HSE06 ΔSCF run on SiO₂/Si(001) system with nitrogen incorporation, Si atom (bonded to 1 O at 1.66 Å, 1 N at 1.70 Å and 2 Si at 2.33 to 2.42 Å; bonded to the added N; 1.1 Å into the Si from the interface) at a regular Si-Si bond with added N (charge -1; 1.0 Å into the Si from the interface) in a stack (remark: atoms' shifts narrowly missed their lab check; one small model of the interface; the frozen core made Si's shifts 12% too large in test molecules) finished: Si 2p CLS vs. the average BE inside defect-free Si = 0.92 eV
HSE06 ΔSCF run on SiO2 on 4H-SiC(11-20), Si atom (bonded to 3 O at 1.61 to 1.63 Å and 1 Si at 2.49 Å; 1.4 Å from the defect's centre; 4.6 Å into the amorphous SiO2 from the interface) at an O vacancy (charge 0; 3.9 Å into the amorphous SiO2 from the interface) in a stack (remark: atoms' shifts narrowly missed their lab check; one small model of the interface; the frozen core made Si's shifts 12% too large in test molecules) finished: defect-induced shift in the Si 2p binding energy of the same atom = -0.53 eV
PBEsol ΔSCF on HSE06 geometries run on Si₀.₇₅Ge₀.₂₅(001) channel strained to Si with HfO₂/SiO₂ as gate dielectric, Si atom (bonded to 1 O at 1.65 Å, 2 Si at 2.32 to 2.35 Å and 1 Sb at 2.63 Å; bonded to the added Sb; 0.6 Å into the Si0.75Ge0.25 from the Si0.75Ge0.25/SiO2 interface at the channel's lower face) at a Si dangling bond (backed by two Ge and one Si) with Sb in place of the Si (charge 0; 0.2 Å into the Si0.75Ge0.25 from the Si0.75Ge0.25/SiO2 interface at the channel's lower face) in a stack (remark: atoms' shifts narrowly missed their lab check; one small model of the interface; the alloy is an ordered stand-in; the frozen core made Si's shifts 12% too large in test molecules) finished: defect-induced shift in the Si 2p binding energy of the same atom = -0.01 eV, initial-state Si 2p binding energy shift relative to the same atom in the defect-free structure = 0.07 eV, final-state contribution to the Si 2p core-level shift relative to the same atom without the defect = -0.08 eV
PBEsol ΔSCF on HSE06 geometries run on Si4O5N2 on Si(001), Si atom (bonded to 1 H at 1.48 Å, 1 N at 1.71 Å and 2 Si at 2.32 to 2.33 Å; bonded to the added H; 1.3 Å into the Si from the interface) at interstitial H (charge +1; 0.1 Å into the Si from the interface) in a stack (remark: atoms' shifts narrowly missed their lab check; one small model of the interface; includes a wider rearrangement of the stack; atoms move off their sites; the frozen core made Si's shifts 12% too large in test molecules) finished: Si 2p CLS vs. the average BE inside defect-free Si = 0.67 eV, Si 2p ΔBE (initial-state part, ref. mean BE inside the Si without the defect) = 0.18 eV, final-state contribution to the Si 2p core-level shift relative to the mean line inside defect-free Si = 0.49 eV